crystal; space group; system; theory; remark; ¹⁷⁷Hf A-tensor eigenvalue of smallest magnitude [MHz]; ¹⁷⁷Hf principal hyperfine coupling constant (middle by magnitude) [MHz]; largest-magnitude principal value of the ¹⁷⁷Hf hyperfine tensor [MHz]
monoclinic HfO2; P21/c; Te on O's site, charge -1, spin 1/2, on the O site with 3 Hf at a mean 2.08 Å, about C1 symmetry, nucleus: Hf with 7 O at 2.05 to 2.24 Å, 3.45 Å from the atom with the most spin; HSE; "hardly checked against measurements for such a metal; the orbital term is left out, and may be large; the isotropic part lacks core polarization"; 8.08; 8.83; 9.12